With r2SCAN, we obtain for magnesium incorporated on the boron sublattice neighboring the nitrogen vacancy (Mg(B)–V(N)) in c-BN (charge +2) a mean Bader charge on 3 B atoms at 2.2 Å from the defect centre of 2.13 e, a mean Bader charge on 3 N atoms at 2.3 Å from the defect centre of -2.21 e, a mean Bader charge on 6 N atoms at 2.6 Å from the defect centre of -2.19 e and a mean Bader charge on 3 N atoms at 3.0 Å from the defect centre of -2.19 e.

With r2SCAN, we obtain for boron incorporated on the gallium sublattice neighboring tellurium incorporated on the arsenic sublattice (B(Ga)–Te(As)) in zinc-blende GaAs (#216) (charge +1, atom: B with 3 As at 2.15 Å and 1 Te at 2.39 Å, part of the defect) a ground-state Bader charge of B of 0.20 e.

With r2SCAN, we obtain for interstitial B in ZrC (Fm-3m) (most stable site, B next to 3 C and 1 Zr) a B Bader charge of 0.95 e and a volume of the B atom's Bader basin of 4.3 Å^3.

Calculations on B migration by the interstitial mechanism in W (Pm-3n) (at the highest saddle for diffusion in three dimensions, B next to 5 W) with r2SCAN yield a B Bader charge of -0.90 e and a volume of the B atom's Bader basin of 8.6 Å^3.

With r2SCAN, we obtain for diffusion of interstitial boron in V₂N (#162) (at the highest saddle for diffusion within the (001) plane, B next to 6 V) a B Bader charge of -0.96 e and a volume of the B atom's Bader basin of 9.8 Å^3.

Calculations on a B atom (in B2H5; bonded to 3 H and B, and to 3 Co of the surface) of the adsorbed product of the step B2H6 → H* + B2H5* (B2H6 dissociates at its B-H bond) on clean Co(0001) (coverage 1.19 per nm²) with r²SCAN on r²SCAN+rVV10 geometries (remark: the product may have lower forms) yield a Bader charge on B in the ground state of 0.96 e, a final-state Bader charge of B, including the core-hole charge of -0.49 e and an increase in the adsorbate's Bader electron population with the core hole (an overestimate of the charge transfer) of 1.08.

With r²SCAN on r²SCAN+rVV10 geometries, we obtain for a B atom (bonded to 3 Cl, and to N of the surface) of intact adsorbed BCl3 on (10-10) surface of β-Si₃N₄ with NH₂ and NH coverages of 4.5 and 4.5 nm⁻² (coverage 0.76 per nm²) a Bader charge on B in the ground state of 2.09 e, a final-state Bader charge of B, including the core-hole charge of 0.74 e and an increase in the adsorbate's Bader electron population with the core hole (an overestimate of the charge transfer) of 0.58.

With r2SCAN, we obtain for an extra B atom in amorphous Ti47N33O20 (relaxed from the largest voids, mean over sites) (remark: a learned potential made the glass) a net Bader charge on B in the relaxed resting position of 0.55 e, a volume enclosed by the zero-flux surfaces around B at its equilibrium site of 8.7 Å^3, an atomic magnetic moment of B at a local energy minimum of 0 Bohr magnetons and a relaxed NN distance around B of 1.42 Å.

Calculations on the boron interstitial (Bᵢ) in Al₃Ni₂ (#164) (another low site, B takes a site of Ni and pushes that atom out, B next to 8 Al and 3 Ni, host Ni displaced off the lattice sites, 0.23 Å from the nearest ideal Ni site) with r2SCAN yield a B Bader charge of -2.02 e and a volume of the B atom's Bader basin of 17.8 Å^3.

Calculations on B at a vacancy trap on the Si sublattice of CoSi₂ (#225) (B next to 4 Co and 3 Si) with r2SCAN yield a B Bader charge of -0.26 e and a volume of the B atom's Bader basin of 9.2 Å^3.